{"formula": "amorphous Ga-Zn-O with Ga:Zn = 1:5", "case": "O atom (bonded to 4 Zn; 3.14 Å from the defect) at interstitial H (charge -1; as a hydroxyl; nearest metals Ga at 2.4 Å, Zn at 2.5 Å, Zn at 2.5 Å, Zn at 2.6 Å and Zn at 3.0 Å)", "xc": "HSE06 on r2SCAN geometries", "remark": "such values missed their lab check; a learned potential made the glass; it may ionize in a larger cell; metals trap two of the electrons, and in HSE06 such forms are almost never as stable as charge +1; includes a lasting rearrangement of the glass", "¹⁷O QCC (C_Q) [MHz]": 1.53}
{"formula": "amorphous In-Ga oxide (In:Ga = 1:1)", "case": "O atom (bonded to 2 In and 1 Ga at 2.02 to 2.10 Å), defect-free, quenched sample 1", "xc": "r2SCAN with semicore states", "remark": "such values missed their lab check; a learned potential made the glass", "¹⁷O QCC (C_Q) [MHz]": 3.79}
{"formula": "amorphous In-Ga-Zn oxide (In:Ga:Zn = 1:3:6)", "case": "O atom (bonded to 2 In and 2 Zn at 2.01 to 2.23 Å), defect-free, quenched sample 1", "xc": "HSE06 on r2SCAN geometries", "remark": "such values missed their lab check; a learned potential made the glass", "¹⁷O QCC (C_Q) [MHz]": 3.44}
{"formula": "amorphous 4:1:1 indium-gallium-zinc oxide", "case": "O atom (bonded to 3 In and 1 Zn; 3.35 Å from the defect) at an O vacancy holding one H (charge +1; as H on metal; the missing O was bonded to 1 In and 2 Ga; nearest metals Ga at 1.8 Å, In at 2.3 Å, Ga at 2.7 Å, In at 3.6 Å and In at 3.6 Å)", "xc": "r2SCAN", "remark": "such values missed their lab check; a learned potential made the glass; the sign means little, as η is near 1", "¹⁷O QCC (C_Q) [MHz]": 3.03, "EFG asymmetry parameter η": 0.93}
{"formula": "amorphous InGaZnO4", "case": "O atom (bonded to 2 In, 1 Ga and 1 Zn; 3.80 Å from the defect) at an O vacancy holding two H (charge 0; as two H on metals; the missing O was bonded to 1 In, 1 Ga and 1 Zn; nearest metals Ga at 1.8 Å, Zn at 2.2 Å, In at 2.3 Å, Zn at 2.8 Å and Ga at 3.6 Å)", "xc": "LAK on r2SCAN geometries", "remark": "such values missed their lab check; a learned potential made the glass; includes a lasting rearrangement of the glass", "¹⁷O QCC (C_Q) [MHz]": -3.09}
{"formula": "amorphous In-Ga-Zn oxide (In:Ga:Zn = 1:1:2)", "case": "O atom (bonded to 2 In and 2 Zn at 1.92 to 2.22 Å), defect-free, quenched sample 5", "xc": "HSE06 on r2SCAN geometries", "remark": "such values missed their lab check; a learned potential made the glass", "¹⁷O QCC (C_Q) [MHz]": -2.35}
{"formula": "amorphous 1:1:4 indium-gallium-zinc oxide", "case": "O atom (bonded to 3 In and 1 Zn at 2.06 to 2.33 Å), defect-free, quenched sample 2", "xc": "LAK on r2SCAN geometries", "remark": "such values missed their lab check; a learned potential made the glass", "¹⁷O QCC (C_Q) [MHz]": -2.36}
{"formula": "amorphous In-Zn-O with In:Zn = 5:1", "case": "O atom (bonded to 4 In; 2.85 Å from the defect) at an O vacancy (charge 0; the missing O was bonded to 3 In and 1 Zn; nearest metals In at 1.8 Å, Zn at 2.4 Å, In at 2.6 Å, In at 2.7 Å and In at 3.0 Å)", "xc": "r2SCAN", "remark": "such values missed their lab check; a learned potential made the glass; it may ionize in a larger cell", "¹⁷O QCC (C_Q) [MHz]": -0.64, "EFG asymmetry parameter η": 0.58}